Calculated properties

## amorphous multicomponent oxide with In, Ga and Zn cations in a mole ratio of 5:1:6, O atom (bonded to 2 In and 2 Zn; 2.63 Å from the defect) at interstitial H (charge +1; as a hydroxyl; nearest metals Zn at 2.6 Å, Zn at 2.6 Å, In at 2.6 Å, Zn at 2.8 Å and Zn at 2.8 Å)
r2SCAN results
remark: such values missed their lab check; a learned potential made the glass; includes a lasting rearrangement of the glass
oxygen-17 quadrupolar coupling C_Q: 2.05 MHz
electric field gradient asymmetry parameter: 0.14

## dissociative electron capture by gaseous CFBrI2 to give CFI2 + Br⁻
PBE0-D3(BJ)//ωB97X-D3(BJ) results
remark: not checked against measurements
thermochemical onset at 0 K: -0.89 eV

## amorphous InGaZnO4 of low density (5.24 g/cm³), O atom (bonded to 1 In and 3 Zn; 3.82 Å from the defect) at interstitial H (charge -1; as H on metal; nearest metals Ga at 1.6 Å, Zn at 2.4 Å, Zn at 2.4 Å, Zn at 2.8 Å and In at 3.0 Å)
LAK on r²SCAN geometries results
remark: such values missed their lab check; a learned potential made the glass; usually not the lowest form at this charge
oxygen-17 quadrupolar coupling C_Q: 1.26 MHz

## Zn/Hf co-substituted wurtzite GaN with cation-site fractions of 25% Zn and 25% Hf, fully relaxed Ga24Zn12Hf12N48 supercell, one special quasi-random structure
r²SCAN+rVV10 results
remark: this method missed its lab check
ε∞ (E ⊥ c): 6.11
ε_∞ parallel to c: 6.29

## one Ne atom on free-standing graphene with a 21.8° tilt boundary of pentagons and heptagons
HSE06-D3(BJ) on r²SCAN+rVV10 geometries results
remark: r2SCAN+rVV10 missed its lab check on the few such cases measured; partly strain, at r2SCAN+rVV10's lattice constant
ΔE_TS for permeation (vs. free gas): 13.20 eV
E_a for membrane permeation (from the physisorbed state): 13.23 eV

## the gas-phase dissociative ionization e⁻ + WF5(OtBu) → WF4(OtBu) + F⁺ + 2 e⁻
PBE0-D3(BJ)//ωB97X-D3(BJ) results
remark: not checked against measurements
thermochemical onset at 0 K: 22.44 eV

## zincblende indium phosphide (F-43m), In self-interstitial (In_{i}), charge +2, spin 1/2, about Td symmetry, nucleus: P with 4 In at 2.52 to 2.57 Å, 4.96 Å from the atom with the most spin, mean of 12 alike
r²SCAN on HSE06 geometries results
remark: the isotropic part lacks core polarization
³¹P Fermi contact hyperfine constant: 9.36 MHz
b(³¹P) (A∥ = a + 2b): 1.01 MHz

## gas-phase AsH3⁺ formation via e⁻ + TiF4(AsH3) → TiF4 + AsH3⁺ + 2e⁻
PBE0-D3(BJ)//ωB97X-D3(BJ) results
remark: not checked against measurements
thermochemical onset at 0 K: 9.83 eV

## amorphous In-Ga-Zn oxide (In:Ga:Zn = 4:2:3), O atom (bonded to 2 In, 1 Ga and 1 Zn; to 2 In and 1 Zn without the defect; 2.78 Å from the defect) at an O vacancy (charge 0; the missing O was bonded to 2 In and 1 Ga; nearest metals Ga at 1.4 Å, In at 1.8 Å, In at 2.3 Å, Zn at 2.7 Å and Zn at 3.4 Å)
r2SCAN results
remark: such values missed their lab check; a learned potential made the glass
oxygen-17 quadrupolar coupling C_Q: -2.68 MHz
electric field gradient asymmetry parameter: 0.64

## the aqueous oxidation of the Si-Ge bond of SiH2(GeH3)-GeH3 (a cluster model of SiGe) by H2O2, 3 further explicit waters, etchant at 1 mol/L, an alternative to the lowest path found, one-step oxidation
LC-ωPBE-D3(BJ)/SMD//B3LYP-D4 results
remark: this method missed its lab check; ωB97M-V's barriers for Ge and SiGe are far above those from measured etch rates
maximum Gibbs energy rise from the reactants or any minimum to a later transition state at 25 °C: 152.3 kJ mol⁻¹

## organosilica glass (SiCOH) with equimolar CH3 and Si (model composition Si22C22O33H66), one HCl molecule, in the limiting constriction of one cell, whose centre lies 1.46 Å from the nearest atom of the undistorted network, shortest contact 2.29 Å for H···H
transition-state theory on r²SCAN+rVV10 results
remark: not checked against measurements; the glass is a bond-switching model; the top is approximate, as no saddle converged; uncertain by an order of magnitude or more; a real film may be far more permeable
cell-specific log10 permeability (mol/(m s Pa), dilute gas, T = 200 °C): -15.3
cell-specific log10 permeability (mol/(m s Pa), dilute gas, T = 400 °C): -15.0

## m-hafnium oxide, N interstitial defect (N_{i}), total spin moment of 1 μB in the +2 charge state and 0 μB in the +1 charge state
HISS results
remark: the host also self-traps holes; such values missed their lab check
vertical emission energy for radiative capture of a hole by the defect in charge state +1: 0.63 eV
vertical excitation energy from the VBM to the defect level, initial charge state +2: 4.77 eV

## clean strained-Si (001) surface (2×1, +1.5% in-plane strain), neutral Ge atom on Si's site, surface supercell of 2.44 nm²
RPBE//r²SCAN+rVV10 results
remark: r2SCAN+rVV10 missed its lab check
segregation energy to the first (top) atomic layer from the 9th (negative = energetically favored): -0.41 eV
energy change on moving the atom from the ninth to the second layer: -0.04 eV
layer-9-to-layer-3 segregation energy, inter-row position, negative values favour segregation: -0.06 eV
energy of the atom in the third layer under a dimer row relative to the ninth layer: 0.04 eV
E(layer 4, between dimer rows) − E(layer 9): -0.05 eV
segregation energy to the 4th atomic layer from the 9th, under a dimer row (negative = energetically favored): 0.03 eV

## 3-layer stack of WSi2N4 in AbBcBbA BcCaCcB CaAbAaC stacking, stacking order: bottom → top, anions: uppercase
r²SCAN+rVV10 results
remark: not checked against measurements
VBM at Γ relative to the vacuum level above: -4.940 eV
fraction of the VBM state localized on layer 1 from the bottom: 90 %
fraction of the VBM state localized on layer 2 from the bottom: 10 %
fraction of the VBM state localized on layer 3 from the bottom: 0.00 %
E_CBM(K) − E_vac (top side): -2.960 eV
CBM weight on layer 1 from the bottom: 0.00 %

## A15 trimolybdenum silicide (Pm-3n), monocrystalline with (001) top facet, current flow along [100], zero surface specularity
r²SCAN + a Boltzmann size-effect model results
remark: not checked against measurements; its bulk resistivity comes from a calculation that missed its lab check
resistivity of a 5 nm wide square wire at 295 K: 33.4 μΩ-cm
resistivity of a 10 nm wide square wire at 295 K: 22.9 μΩ-cm
resistivity of a 20 nm wide square wire at 295 K: 17.6 μΩ-cm

## gas-phase reaction SbH2(iBu) → SbH3 + Me2C=CH2
PBE0-D3(BJ) results
remark: not checked against measurements
enthalpy of reaction at 298 K: 88.9 kJ mol⁻¹
entropy of reaction at 298 K and 1 bar: 147 J/(mol K)